* Cd3HgS4 [Cmmm]: DFT-PBEsol ΔEf -0.43 eV per atom
* MgSc2SnN4 [I-42m]: DFT-PBEsol ΔEf -1.04 eV per atom
* CaTi₂Ir₃ [P4/mmm, No. 123]: MS1 (remark: doubtful: it includes the strain energy of another functional's geometry) ΔEf -0.71 eV per atom
* Cs₂ZnTiTe₄ [I4̄2m, No. 121]: DFT (r2SCAN) ΔEf -0.95 eV per atom
* HfNb₃CN₃ [P3m1, No. 156]: r2SCAN+SOC ΔEf -1.27 eV per atom
* In₇P₆Sb [R3m, No. 160]: SOGGA (remark: doubtful: it includes the strain energy of another functional's geometry) ΔEf -0.11 eV per atom
* B5Al2P4As3 [R3m]: PET-OMAD-S (machine-learned potential) ΔEf -0.12 eV per atom
* MnGe2SeTe2 [P3m1]: r2SCAN+rVV10 (remark: not the ground state) ΔEf -0.25 eV per atom
* La₂Ti₂O₇ [C2/m, No. 12]: SCAN (remark: doubtful: it includes the strain energy of another functional's geometry) ΔEf -3.65 eV per atom
* CaAl2Se4 [I422]: DFT-PBEsol ΔEf -1.17 eV per atom
* GeSiC3 [R-3m]: DFT (LDA) (remark: doubtful: it includes the strain energy of another functional's geometry) ΔEf 0.45 eV per atom
* Al₆P₂AsSb₃ [P3m1, No. 156]: DFT-PBEsol ΔEf -0.26 eV per atom
* ZrHfZn [I4mm, No. 107]: r2SCAN+SOC ΔEf -0.20 eV per atom
* Cs₂PbI₄ [C2/m, No. 12]: r2SCAN+SOC (remark: doubtful: it includes the strain energy of another functional's geometry) ΔEf -1.45 eV per atom
* Ta₂Nb₂Pt [Cm, No. 8]: DFT-PBEsol ΔEf -0.23 eV per atom
* TaRh₂Cu [P4/mmm, No. 123]: OFR2 (remark: doubtful: it includes the strain energy of another functional's geometry) ΔEf -0.45 eV per atom